m-ZrO₂, Nb at the Zr position, charge 0, spin 1/2, about C1 symmetry, nucleus: Nb with 7 O at 2.00 to 2.27 Å, part of the defect and with the most spin by PBEsol on HSE06 geometries (remark: transition-metal guests' couplings missed their lab check; much of the isotropic part may be the PAW potential's error; the PAW potential put a test molecule's isotropic part far off; the orbital term is left out, and may be large) => isotropic part of the ⁹³Nb hyperfine tensor -126 MHz
monoclinic HfO₂, Nb at the Hf position next to Zr at the Hf position, charge 0, spin 1/2, about C1 symmetry, nucleus: Nb with 7 O at 2.00 to 2.26 Å, part of the defect and with the most spin by r2SCAN on HSE06 geometries (remark: transition-metal guests' couplings missed their lab check; much of the isotropic part may be the PAW potential's error; the PAW potential put a test molecule's isotropic part far off; the orbital term is left out, and may be large; in a test radical the isotropic part was over 25% off the all-electron value) => isotropic part of the ⁹³Nb hyperfine tensor -266 MHz